With r2SCAN meta-GGA, we obtain for Sr2ScSbO6 [P21/c] a bulk-to-shear modulus ratio of 1.80, a longitudinal sound velocity of 7.04 km s⁻¹, a transverse sound velocity of 3.98 km s⁻¹, an average elastic wave velocity v_m of 4.43 km s⁻¹, a Θ_D of 560 K and an amorphous limit of the lattice thermal conductivity of 1.5 W/(m K).
With r2SCAN meta-GGA, we obtain for Nb5Pt [Cmmm] (remark: metallic, and in good metals electrons carry most of the heat) a bulk-to-shear modulus ratio of 2.90, a longitudinal sound velocity of 5.27 km s⁻¹, a transverse sound velocity of 2.56 km s⁻¹, an average elastic wave velocity v_m of 2.88 km s⁻¹, a Θ_D of 330 K and an amorphous limit of the lattice thermal conductivity of 0.86 W/(m K).
With r2SCAN+U, we obtain for NiInGaO4 [Imma, orthorhombic] a bulk-to-shear modulus ratio of 2.44, a longitudinal sound velocity of 6.71 km s⁻¹, a transverse sound velocity of 3.45 km s⁻¹, an average elastic wave velocity v_m of 3.87 km s⁻¹, a Θ_D of 515 K and an amorphous limit of the lattice thermal conductivity of 1.5 W/(m K).
With r2SCAN meta-GGA, we obtain for Li4Si2H [Cmmm, orthorhombic] (remark: metallic, and in good metals electrons carry most of the heat) a bulk-to-shear modulus ratio of 1.00, a longitudinal sound velocity of 8.04 km s⁻¹, a transverse sound velocity of 5.27 km s⁻¹, an average elastic wave velocity v_m of 5.77 km s⁻¹, a Θ_D of 731 K and an amorphous limit of the lattice thermal conductivity of 1.9 W/(m K).
With r2SCAN meta-GGA, we obtain for BiZnO3 [R3, rhombohedral] a bulk-to-shear modulus ratio of 3.81, a longitudinal sound velocity of 4.57 km s⁻¹, a transverse sound velocity of 2.02 km s⁻¹, an average elastic wave velocity v_m of 2.28 km s⁻¹, a Θ_D of 291 K and an amorphous limit of the lattice thermal conductivity of 0.88 W/(m K).
Calculations on Hf2TiPd3 [Cmmm, orthorhombic] with r2SCAN meta-GGA (remark: metallic, and in good metals electrons carry most of the heat) yield a bulk-to-shear modulus ratio of 5.09, a longitudinal sound velocity of 4.04 km s⁻¹, a transverse sound velocity of 1.60 km s⁻¹, an average elastic wave velocity v_m of 1.81 km s⁻¹, a Θ_D of 207 K and an amorphous limit of the lattice thermal conductivity of 0.60 W/(m K).
Calculations on Mg5Ni9P7 [P-6, hexagonal] with r2SCAN meta-GGA (remark: metallic, and in good metals electrons carry most of the heat) yield a bulk-to-shear modulus ratio of 2.33, a longitudinal sound velocity of 6.51 km s⁻¹, a transverse sound velocity of 3.40 km s⁻¹, an average elastic wave velocity v_m of 3.81 km s⁻¹, a Θ_D of 485 K and an amorphous limit of the lattice thermal conductivity of 1.4 W/(m K).
Calculations on Sr2Pd6GaP [R-3m, rhombohedral] with r2SCAN meta-GGA (remark: metallic, and in good metals electrons carry most of the heat) yield a bulk-to-shear modulus ratio of 3.84, a longitudinal sound velocity of 4.16 km s⁻¹, a transverse sound velocity of 1.83 km s⁻¹, an average elastic wave velocity v_m of 2.06 km s⁻¹, a Θ_D of 225 K and an amorphous limit of the lattice thermal conductivity of 0.58 W/(m K).
Calculations on Ba3Zr2MoO9 [C2/m] with r2SCAN+U yield a bulk-to-shear modulus ratio of 1.76, a longitudinal sound velocity of 6.75 km s⁻¹, a transverse sound velocity of 3.84 km s⁻¹, an average elastic wave velocity v_m of 4.27 km s⁻¹, a Θ_D of 522 K and an amorphous limit of the lattice thermal conductivity of 1.4 W/(m K).
Calculations on Sr5As2OS [P4/mmm] with r2SCAN+rVV10 yield a bulk-to-shear modulus ratio of 1.48, a longitudinal sound velocity of 4.79 km s⁻¹, a transverse sound velocity of 2.86 km s⁻¹, an average elastic wave velocity v_m of 3.16 km s⁻¹, a Θ_D of 310 K and an amorphous limit of the lattice thermal conductivity of 0.64 W/(m K).
With r2SCAN+U, we obtain for BiNi4O8 [R-3, rhombohedral] a bulk-to-shear modulus ratio of 1.75, a longitudinal sound velocity of 5.83 km s⁻¹, a transverse sound velocity of 3.32 km s⁻¹, an average elastic wave velocity v_m of 3.69 km s⁻¹, a Θ_D of 489 K and an amorphous limit of the lattice thermal conductivity of 1.4 W/(m K).
Calculations on Ti2Nb3Pd [P-1, triclinic] with r2SCAN meta-GGA (remark: metallic, and in good metals electrons carry most of the heat) yield a bulk-to-shear modulus ratio of 3.22, a longitudinal sound velocity of 5.22 km s⁻¹, a transverse sound velocity of 2.45 km s⁻¹, an average elastic wave velocity v_m of 2.76 km s⁻¹, a Θ_D of 320 K and an amorphous limit of the lattice thermal conductivity of 0.85 W/(m K).
With r2SCAN+rVV10, we obtain for Sr3Sb4S9 [Pna2_1, orthorhombic] a bulk-to-shear modulus ratio of 1.58, a longitudinal sound velocity of 3.97 km s⁻¹, a transverse sound velocity of 2.32 km s⁻¹, an average elastic wave velocity v_m of 2.58 km s⁻¹, a Θ_D of 262 K and an amorphous limit of the lattice thermal conductivity of 0.56 W/(m K).
Calculations on TiMn4Al [F-43m, cubic] with r2SCAN meta-GGA (remark: metallic, and in good metals electrons carry most of the heat) yield a bulk-to-shear modulus ratio of 1.17, a longitudinal sound velocity of 5.82 km s⁻¹, a transverse sound velocity of 3.67 km s⁻¹, an average elastic wave velocity v_m of 4.04 km s⁻¹, a Θ_D of 508 K and an amorphous limit of the lattice thermal conductivity of 1.3 W/(m K).
Calculations on MgRhPtAl [F-43m, cubic] with r2SCAN meta-GGA (remark: metallic, and in good metals electrons carry most of the heat) yield a bulk-to-shear modulus ratio of 4.55, a longitudinal sound velocity of 4.70 km s⁻¹, a transverse sound velocity of 1.94 km s⁻¹, an average elastic wave velocity v_m of 2.19 km s⁻¹, a Θ_D of 270 K and an amorphous limit of the lattice thermal conductivity of 0.82 W/(m K).
Calculations on Zr6Sb2P [P-62m] with r2SCAN meta-GGA (remark: metallic, and in good metals electrons carry most of the heat) yield a bulk-to-shear modulus ratio of 2.28, a longitudinal sound velocity of 5.29 km s⁻¹, a transverse sound velocity of 2.78 km s⁻¹, an average elastic wave velocity v_m of 3.11 km s⁻¹, a Θ_D of 334 K and an amorphous limit of the lattice thermal conductivity of 0.79 W/(m K).